- sodium manganese sulfide (Na₂MnS₂) (space group Ibam, #72): PBEsol (remark: not the ground state; without LO-TO splitting) top optical phonon 333 cm⁻¹
- Ta2NbB6 (space group R-3m): PET-OMat-S (machine-learned potential) (remark: without LO-TO splitting) top optical phonon 801 cm⁻¹
- calcium rhodium germanide (CaRh₃Ge₂) (space group P6/mmm, #191): PBEsol (remark: without LO-TO splitting) top optical phonon 292 cm⁻¹
- strontium niobium boride (SrNbB₄) (space group P6/mmm, #191): PBEsol (remark: without LO-TO splitting) top optical phonon 769 cm⁻¹
- Na₄Cu₂PSb (space group Amm2, #38): PET-OMat-S (machine-learned potential) (remark: without LO-TO splitting) top optical phonon 347 cm⁻¹
- intermetallic Ti₃Ni₂Al (space group P4/mmm, #123): PBEsol (remark: without LO-TO splitting) top optical phonon 312 cm⁻¹
- intermetallic BaLa₂Fe (space group R3̄m, #166): PET-OMat-S (machine-learned potential) (remark: without LO-TO splitting) top optical phonon 118 cm⁻¹
- Nb₂SiC (space group P6₃/mmc, #194): PET-OMAD-S (machine-learned potential) (remark: without LO-TO splitting) top optical phonon 612 cm⁻¹
- intermetallic NbTa₂W₅ (space group Pm, #6): MACE-MPA-0 (machine-learned potential) (remark: without LO-TO splitting) top optical phonon 231 cm⁻¹
- americium iodide (AmI₃) (space group P6₃/m, #176): r2SCAN (remark: doubtful; without LO-TO splitting) top optical phonon 104 cm⁻¹
- intermetallic RhCoNi₂Ag₂ (space group Cm, #8): MACE-MPA-0 (machine-learned potential) (remark: without LO-TO splitting) top optical phonon 244 cm⁻¹
- hafnium vanadium molybdenum nitride (HfVMo₂N₂) (space group Amm2, #38): MACE-MPA-0 (machine-learned potential) (remark: without LO-TO splitting) top optical phonon 626 cm⁻¹
- C₁₀H₁₄O₄Pt (space group P1̄, #2), under 3 GPa pressure: rVV10 (remark: without LO-TO splitting) top optical phonon 3144 cm⁻¹
- C₄H₉Cl₂F₃O₃PTeSb (space group P2₁/c, #14): r2SCAN+D3(BJ)-ATM (remark: without LO-TO splitting) top optical phonon 3173 cm⁻¹
- β-Mn₂V₂O₇: PBEsol+U (remark: without LO-TO splitting) top optical phonon 820 cm⁻¹
- Ag12AuIn3 (space group P4/mmm): SevenNet-l3i5 (machine-learned potential) (remark: without LO-TO splitting) top optical phonon 133 cm⁻¹
- lithium uranium oxide (Li₆UO₆) (space group R3̄m, #166), +3% equibiaxial strain in (0001), other strain components zero: r2SCAN (remark: without LO-TO splitting) top optical phonon 693 cm⁻¹
- AgBSe₂ (space group I4̄2d, #122): PBEsol (remark: without LO-TO splitting) top optical phonon 580 cm⁻¹
- intermetallic Fe₈Cd (space group I4/mmm, #139): PET-OMat-S (machine-learned potential) (remark: without LO-TO splitting) top optical phonon 307 cm⁻¹
- intermetallic Ta₅Co₄Mo (space group P4/mmm, #123): HSE06 (remark: without LO-TO splitting) top optical phonon 255 cm⁻¹
- Au₂SiSe₃ (space group Cc, #9): PET-OMat-S+D3(BJ) (machine-learned potential) (remark: without LO-TO splitting) top optical phonon 442 cm⁻¹
- manganese copper telluride (MnCu₃Te₄) (space group P4̄3m, #215): r2SCAN (remark: doubtful; without LO-TO splitting) top optical phonon 215 cm⁻¹
- vanadium palladium sulfide (VPdS₂) (space group P6̄m2, #187): HSE06 (remark: without LO-TO splitting) top optical phonon 564 cm⁻¹
- cobalt gold nickel silicide (CoAu₂Ni₃Si₆) (space group P4mm, #99): MACE-MPA-0 (machine-learned potential) (remark: doubtful: it relaxed to a cell whose proportions differ from the given one's by over 8%; without LO-TO splitting) top optical phonon 350 cm⁻¹